First-principles data

cubic Laves phase PuCo$_2$
functional: DFT (r2SCAN)
Co–Co nearest-neighbor distance: 2.53 Å
NN Pu–Co separation: 2.96 Å

orthorhombic intermetallic Sc$_8$Ru$_2$Zn [Imm2]
functional: DFT (r2SCAN)
L*: 77
a*: 0.00
b* (CIELAB color): 2
CIELAB chroma C*: 2

triclinic Na$_2$SnGe$_2$O$_6$(OH)$_2$ [P-1]
functional: DFT (r2SCAN)
calculated bandgap energy: 3.65 eV

Hf4In3 [P6/mmm]
functional: DFT (r2SCAN)
C11: 232 GPa
C12: 61.5 GPa
C13: 53.9 GPa
C33: 213 GPa
C44: 73.0 GPa